{"formula": "wurtzite AlN with Ca on 16.7% of the cation sites and Si on 16.7% of the cation sites", "case": "(0001) film at +2% biaxial strain, one quasi-random Al32Ca8Si8N48 cell", "xc": "r²SCAN", "remark": "not checked against measurements", "a [Å]": 3.249, "cell parameter c [Å]": 5.017}
{"formula": "β-Si₃N₄(0001) covered with OH (6.0 nm⁻²) and NH (6.0 nm⁻²)", "case": "recoil ejection of H from the surface, kick along the outward normal to the H atom, which has 1 H-O bond to the surface and lies 0.07 Å below the highest atom, 1.50 nm² cell at 0 K", "xc": "r²SCAN", "r(H–O) of the bond to the substrate prior to the kick [Å]": 0.97, "QTAIM charge of the kicked H atom prior to the kick [e]": 0.68, "mean Bader charge on the bonded O neighbors before the kick [e]": -1.50}